DFT results

Compound & Symmetry & Method & Density of states within about 0.2 eV of the Fermi level [states/eV per atom] \\
\hline
TaWS3Se & Cm & rMS-RPBEl & 0.460 \\